With r2SCAN, we obtain for Na4CO4 (I-42m) a ρ of 2.17 g/cm3, an energy above the lowest-energy combination of other phases of 150 meV per atom and a cohesive energy E_c of 4.14 eV per atom.
With r²SCAN+rVV10, we obtain for BaBe2V2O8 (P-3, trigonal) a ρ of 3.88 g/cm3, an energy above the lowest-energy combination of other phases of 100 meV per atom and a cohesive energy E_c of 6.10 eV per atom.
With r2SCAN, we obtain for Mn4Ni4As3P (P-43m, cubic) a formation energy of -0.43 eV per atom.
With HSE06, we obtain for PbHfF6 (P-31c, trigonal) a volume per atom of 19.4 Å3/atom.